Simulation summary

Calculations on the point defect V_O in romarchite (tin(II) oxide) (charge state 0) with r²SCAN (remark: the vacancy's electrons may be shared out unevenly) yield a q_Bader(Sn) averaged over 4 atoms 2.2 Å from the defect center of 0.99 e, a q_Bader(O) averaged over 4 atoms 2.7 Å from the defect center of -1.32 e, a q_Bader(O) averaged over 4 atoms 3.8 Å from the defect center of -1.31 e and a q_Bader(Sn) averaged over 4 atoms 4.3 Å from the defect center of 1.32 e.
With r²SCAN, we obtain for interstitial Sn (Sn_i) diffusion in nickel monosilicide [Pnma, no. 62] (lattice constants ordered as b < a < c) a QTAIM charge of Sn in the ground-state configuration of 0.51 e, a Sn magnetic moment in the lowest-energy configuration of 0.0 μB, a defect relaxation volume in the ground state of 28.5 Å^3, a shortest Sn-Ni distance in the lowest-energy state of 2.45 Å and a shortest Sn-Si distance in the lowest-energy state of 2.54 Å.
With r2SCAN on r2SCAN+rVV10 geometries, we obtain for a Sn atom (in C8H25N4Sn; bonded to 4 N, and to O of the surface) of reacted Sn(NMe2)4 (turned into C8H25N4Sn (with H from the slab, on O)) on amorphous SiO2 with 4.1 OH per nm² (coverage 0.69 per nm²) (remark: one small patch, and a learned potential made the glass; the surface is metastable, as it has a lower form; other products may be lower) an atoms-in-molecules (AIM) charge on Sn in the ground state of 2.21 e, a final-state Bader charge of Sn, including the core-hole charge of 2.40 e and a screening electrons gained by the adsorbate with the core hole (Bader count, which overstates charge transfer) of 0.15.
Calculations on Sn interstitial in a-Ta50Si20N30 (relaxed from the largest voids, site-averaged) with r²SCAN (remark: a learned potential made the glass) yield a Bader charge of Sn at its equilibrium site of -0.36 e, an atoms-in-molecules (AIM) volume of Sn at its stable site of 21.0 Å^3, a local magnetic moment of Sn in the relaxed position of 0.0 μB and an equilibrium distance between Sn and the closest atom of 2.60 Å.
Calculations on Sn interstitial in a-Ru50Ta50 (relaxed from the largest voids, site-averaged) with r²SCAN (remark: a learned potential made the glass) yield a Bader charge of Sn at its equilibrium site of -0.04 e, an atoms-in-molecules (AIM) volume of Sn at its stable site of 18.0 Å^3, a local magnetic moment of Sn in the relaxed position of 0.0 μB and an equilibrium distance between Sn and the closest atom of 2.64 Å.
Calculations on an extra Sn atom in amorphous Ti42Si8N50 (relaxed from the largest voids, mean over sites) with r²SCAN (remark: a learned potential made the glass) yield a Bader effective charge of Sn at the easiest hop's saddle, positive for electron loss of 0.40 e, a V_Bader(Sn) at the lowest-barrier saddle point of 24.3 Å^3, a magnetic moment of Sn at the easiest hop's saddle of 0.0 μB and a nearest-neighbor distance of Sn at the saddle point of the lowest-barrier hop of 2.19 Å.
With r²SCAN, we obtain for an extra Sn atom in organosilicate glass (SiCOH), CH2 bridge fraction 25% (defect charge 0, ensemble average over cells) (remark: the glass is a bond-switching model) a q_Bader(Sn) at the starting point of migration of 0.97 e, a N↑ − N↓ in the initial state of migration of 0 μB, a nearest-neighbor distance of Sn in the initial state of migration of 1.78 Å and a distortion energy of the amorphous matrix in the initial state of migration of 4.68 eV.
Calculations on an extra Sn atom in amorphous AlN (charge 0, mean over cells' lowest sites) with r²SCAN (remark: a learned potential made the glass) yield a net Bader charge of Sn of -0.10 e and a total magnetic moment of 0 μB.
Calculations on one Sn atom on free-standing graphene with a divacancy rebuilt as three pentagons and three heptagons (where it lands) with r2SCAN+rVV10 yield a net Bader charge of Sn of 0.86 e, a μ_Sn (Hirshfeld) of 0.00 μB, a total magnetic moment of 0 μB and a shortest tin–carbon distance of 2.26 Å.
With r2SCAN (VASP), we obtain for Sn_C at the (111) intrinsic stacking fault in carbon [Fd-3m, no. 227] (charge state 0) a QTAIM charge of Sn in the site adjacent to the fault plane of 1.7 e, a distance from Sn on the site closest to the fault plane to its nearest C neighbor of 1.888 Å, an off-site shift Δr(Sn) at the site closest to the fault of 0.02 Å, a Bader charge on Sn in the bulk-like region far from the fault of 1.7 e, a minimum Sn–C distance far from the fault plane of 1.880 Å and an off-center displacement of Sn far from the fault of 0.01 Å.
Calculations on a lone tin (Sn) atom on free-standing monolayer h-BN with a six-atom vacancy cluster forming one ring (in its adsorbed configuration) with r2SCAN+rVV10 yield a net Bader charge of Sn of 0.94 e, a μ_Sn (Hirshfeld) of 0.00 μB, a total magnetic moment of 0 μB and a shortest tin–nitrogen distance of 2.06 Å.
With r2SCAN on r2SCAN+rVV10 geometries, we obtain for a surface Sn atom (bonded to 5 O, and to Cl of the adsorbate; 1.5 Å below the adsorbate-free surface's top heavy atom; one of 2 alike) beside the adsorbed product of the step HfCl4 → HfCl3* + Cl* on bare rutile SnO2(110) (coverage 0.78 per nm²) (remark: the product may have lower forms) an atoms-in-molecules (AIM) charge on Sn in the ground state of 2.49 e and a final-state Bader charge of Sn, including the core-hole charge of 2.76 e.